Calculated properties

Ba2PtZn [Amm2] was studied in r²SCAN, where its mean density of states in a window of roughly ±0.2 eV centred on EF equals 0.700 states/eV per atom, its Fermi velocity averaged over the Fermi surface equals 3.633 10⁵ m/s, its isotropically averaged Drude plasma energy equals 3.051 eV and its orientation-averaged ρλ product equals 24.03 10⁻¹⁶ Ω m². Within LDA, WMoAl2 [Pm] (remark: doubtful: it includes the strain energy of another functional's geometry) is found to have a formation energy per atom of -0.07 eV atom⁻¹. LiBSnO4 [I-4] was studied in optPBE-vdW, where its GH equals 41.08 GPa, its VRH Young's modulus equals 105.5 GPa, its elastic tensor component C11 equals 142.9 GPa, its elastic tensor component C12 equals 48.25 GPa and its elastic tensor component C13 equals 62.42 GPa. Mn2FeSi [P4/mmm] (using the Mn2FeZn cell parameters) was studied in PBEsol, where its mean density of states in a window of roughly ±0.2 eV centred on EF equals 1.060 states/eV per atom, its Fermi velocity averaged over the Fermi surface equals 2.485 10⁵ m/s, its DOS spin polarization near EF equals -15.64 % and its highest spin magnetic moment among all atomic sites equals 2.131 μ_B. HfZr2VN4 [P2/m] (using the HfZr2TaN4 cell parameters) was studied in r²SCAN, where its magnetization M equals 0.23 μB/atom. Sc5Co4Cu [P4/mmm] was studied in LDA, where its calculated electronic band gap equals 0.00 eV. Within HSE06, ZrRu2Ge [Fm-3m] is found to have a calculated electronic band gap of 0.66 eV. Within WC, LaNiZn [P4/nmm] is found to have a mean density of states in a window of roughly ±0.2 eV centred on EF of 0.730 states/eV per atom. L12 PtPd3 was studied in MS-B86bl, where its mean density of states in a window of roughly ±0.2 eV centred on EF equals 1.782 states/eV per atom. Zr3S4Se2 [C2/m] was studied in HSE06+D3(BJ), where its calculated electronic band gap equals 1.23 eV. MgY2B6 [P6/mmm] was studied in r²SCAN, where its intrinsic resistivity at 300 K equals 34.8 uOhm cm. CoSr2I6 [C2/m] was studied in PBEsol, where its magnetization M equals 0.33 μB/atom.